Task: estimate the PBEsol result for CaIrO3-type MgGeO<sub>3</sub> (+2% biaxial strain in the (010) plane, other dimensions held).
Answer: E<sub>strain</sub> 10.43 meV atom⁻¹ and mean biaxial stress (tension positive) 8.661 GPa

Task: estimate the LDA result for rhombohedral ZnGaInO<sub>4</sub> (R3m) (-0.75% uniaxial strain along [1-100]).
Answer: E<sub>strain</sub> 0.319 meV atom⁻¹ and uniaxial stress σ (positive in tension) -1.153 GPa

Task: estimate the PET-OMat-S+D3(BJ) (machine-learned potential) result for tetragonal Ca<sub>2</sub>SSe (P4/mmm) (-0.75% biaxial strain in the (001) plane).
Answer: E<sub>strain</sub> 1.206 meV atom⁻¹ and mean biaxial stress (tension positive) -1.109 GPa

Q: What does Stillinger-Weber (force field) give for orthorhombic ZnHgSTe (I2<sub>1</sub>2<sub>1</sub>2<sub>1</sub>) (+0.75% uniaxial strain along [001])?
A: The E<sub>strain</sub> is 0.228 meV atom⁻¹ and the uniaxial stress σ (positive in tension) is 0.365 GPa.

Q: What does r²SCAN give for cubic Au (Fm-3m) (+1.5% biaxial strain in the (111) plane) (remark: doubtful: the k-mesh, or the interpolation on it, may be too coarse)?
A: The E<sub>strain</sub> is 0.701 meV atom⁻¹ and the mean biaxial stress (tension positive) is 1.110 GPa.

Q: What does PET-OMat-S (machine-learned potential) give for zincblende MgSe (-1.5% biaxial strain in the (001) plane)?
A: The E<sub>strain</sub> is 1.706 meV atom⁻¹ and the mean biaxial stress (tension positive) is -0.682 GPa.

Task: estimate the PBEsol result for Zn5S3SeTe (R3m) (-1.5% biaxial strain in the (10-10) plane).
Answer: E<sub>strain</sub> 3.756 meV atom⁻¹ and mean biaxial stress (tension positive) -1.892 GPa

Task: estimate the CHGNet 0.3.0 (machine-learned potential) result for SrNiSi (P4/nmm) (+1% biaxial strain in the (001) plane, other dimensions held) (remark: doubtful: it relaxed to a cell whose proportions differ from the given one's by over 8%).
Answer: E<sub>strain</sub> 1.373 meV atom⁻¹ and mean biaxial stress (tension positive) 0.822 GPa

Q: What does vdW-DF2 give for orthorhombic InS (Pnnm) (+1% biaxial strain in the (001) plane, other dimensions held)?
A: The E<sub>strain</sub> is 1.008 meV atom⁻¹ and the mean biaxial stress (tension positive) is 0.643 GPa.

Q: What does r²SCAN give for rhombohedral InCdPSe (R3m) (-4.5% uniaxial strain along [0001], other dimensions held)?
A: The E<sub>strain</sub> is 19.72 meV atom⁻¹ and the uniaxial stress σ (positive in tension) is -5.079 GPa.

Task: estimate the PBEsol result for rhombohedral InScN<sub>2</sub> (R-3m) (+1.6% biaxial strain in the (0001) plane).
Answer: E<sub>strain</sub> 7.963 meV atom⁻¹ and mean biaxial stress (tension positive) 6.631 GPa

Task: estimate the HSE06 result for rhombohedral InAgSe<sub>2</sub> (R-3m) (+1.5% uniaxial strain along [1-100], other dimensions held).
Answer: E<sub>strain</sub> 1.581 meV atom⁻¹ and uniaxial stress σ (positive in tension) 1.464 GPa

Task: estimate the r²SCAN result for tetragonal BiCa<sub>2</sub>K<sub>2</sub>As (P4mm) (+0.75% biaxial strain in the (001) plane).
Answer: E<sub>strain</sub> 0.460 meV atom⁻¹ and mean biaxial stress (tension positive) 0.257 GPa

Q: What does PET-OMat-S (machine-learned potential) give for rock-salt CaO (Fm-3m) (+1.6% uniaxial strain along [110])?
A: The E<sub>strain</sub> is 1.948 meV atom⁻¹ and the uniaxial stress σ (positive in tension) is 2.773 GPa.

Task: estimate the r2SCAN+D3(BJ) result for monoclinic TeS<sub>2</sub> (C2) (+3.6% biaxial strain in the (100) plane, other dimensions held).
Answer: E<sub>strain</sub> 13.99 meV atom⁻¹ and mean biaxial stress (tension positive) 2.245 GPa

Task: estimate the MACE-MPA-0 (machine-learned potential) result for rhombohedral Ge<sub>3</sub>Si<sub>7</sub> (R3m) (-0.75% biaxial strain in the (0001) plane).
Answer: E<sub>strain</sub> 1.399 meV atom⁻¹ and mean biaxial stress (tension positive) -1.425 GPa